Formula & Symmetry & Case & Theory & Remark & Result & measured \\
\hline
ordered Ta$_{0.25}$Nb$_{0.75}$B & No. 221 & +1.6% [110] uniaxial strain & PET-MAD-S 1.6 (machine-learned potential) & - & strain energy 2.920 meV per atom; σ$_{uniaxial}$ (tensile > 0) 4.704 GPa & - \\
MgGaAlS$_{3}$Se & No. 8 & - & SOGGA & - & V/N 22.1 Å³ per atom & - \\
WMo$_{2}$IrO$_{8}$ & No. 10 & - & DFT (r2SCAN) & - & V/N 11.1 Å³ per atom & - \\
NaYSSe & No. 160 & applied [0001]–[1$\bar{1}$00] shear of +1.5% & DFT (r2SCAN) & - & calculated smallest direct gap 3.240 eV & - \\
SbSeI & No. 186 & - & r²SCAN+D3(BJ) & - & hole conductivity effective mass (directional harmonic mean) 0.855 m0; arithmetic mean of the Voigt and Reuss shear moduli 11.92 GPa; polycrystalline Young's modulus (Hill) 30.48 GPa; C$_{11}$ 56.59 GPa; C$_{12}$ 22.91 GPa & - \\
Be$_{3}$HgS$_{4}$ & No. 215 & fixed Be$_{3}$HgSe$_{4}$ cell & hybrid DFT (HSE06) & - & C$_{44}$ 35.22 GPa; ν (Hill average) 0.185; longitudinal sound speed in the polycrystalline material 4.845 km/s; polycrystalline transverse sound velocity 3.012 km/s; Debye characteristic temperature from elastic data 365.0 K & - \\
CaCuBi & No. 216 & - & BLYP & doubtful: it includes the strain energy of another functional's geometry & total energy with respect to the P63/mmc structure -20.26 meV per atom & - \\
theta-Al$_{2}$O$_{3}$ & - & applied [100]–[010] shear of +2.25% & rigid-ion Morse (force field) & - & strain energy 1.742 meV per atom; shear stress σ$_{s}$ 2.779 GPa & - \\
Mn$_{2}$Sn & No. 189 & fixed Mn$_{2}$Ge cell & SCAN+rVV10 & - & total magnetic moment per atom 1.98 μB per atom & unstrained Mn2Sn (P63/mmc): saturation moment per atom = 0.9 μB \\
TaMo4Se10 & P1 & at 3 GPa & r²SCAN+D3(BJ) & - & V/N 19.5 Å³ per atom & - \\
Cu$_{2}$ZnGeTe$_{4}$ & No. 121 & applied [001]–[100] shear of +2.25% & PET-OMAD-S (machine-learned potential) & - & strain energy 1.329 meV per atom; shear stress σ$_{s}$ 0.697 GPa & - \\
Mg2Zn3STe4 & R3m & - & PET-MAD-S 1.6 (machine-learned potential) & without LO-TO splitting & highest Γ-point phonon frequency 316 cm-1 & - \\
Au$_{5}$Bi & No. 10 & - & HSE12 & doubtful: it relaxed to a cell whose proportions differ from the given one's by over 8% & density of states within about 0.2 eV of the Fermi energy 0.263 states/eV per atom & - \\
SrLi$_{2}$Pt & No. 63 & - & DFT-PBEsol & - & bulk modulus B 34 GPa & - \\
YCo$_{2}$Ge$_{2}$ & No. 139 & - & vdW-DF-cx & - & V/N 15.5 Å³ per atom & - \\
ordered Cu$_{2}$CdGeSe$_{0.5}$S$_{0.5}$Te$_{3}$ & No. 8 & - & PET-MAD-S 1.6+D3(BJ) (machine-learned potential) & - & V/N 26.2 Å³ per atom & - \\